Calculated properties

V<sub>4</sub>BaO<sub>6</sub> in P4/mmm, no. 123
functional: LDA
DOS within ~0.4 eV of E<sub>F</sub>: 0.428 states/eV per atom

Cr<sub>2</sub>Ti<sub>3</sub>C<sub>2</sub>N<sub>3</sub> in R3m, no. 160
functional: PBEsol
magnetic moment per atom: 0.38 μB/atom

ordered Cd<sub>0.5</sub>Zn<sub>0.5</sub>S<sub>0.5</sub>Se<sub>0.5</sub> in R3m, no. 160
functional: r²SCAN
conduction-band effective mass: 0.14 m_e

NiMnSrGe<sub>2</sub> in F222, no. 22, F222-type ordering
functional: r²SCAN
ρ<sub>calc</sub>: 6.079 g cm⁻³
mean nearest-neighbour distance: 2.584 Å
a-axis lattice constant: 5.942 Å
cell parameter along the b axis: 10.59 Å
length of lattice vector c: 18.05 Å

KFr<sub>2</sub>I<sub>3</sub> in P-3m1, no. 164, P3m1 ordered phase, 17% dissimilar pairs
functional: r²SCAN
volume per atom: 56.0 Å³/atom

Li<sub>6</sub>H<sub>2</sub>ClF<sub>3</sub> in Cm, no. 8
functional: DD-r²SCANH+SOC
calculated minimum direct energy gap: 7.754 eV

V₂W₂STe₇ in P3m1, No. 156
functional: v2-sregTM
magnetic moment per atom: 0.17 μB/atom

HgBe<sub>3</sub>S<sub>4</sub> in P-43m, no. 215
functional: HSE06
volume per atom: 16.9 Å³/atom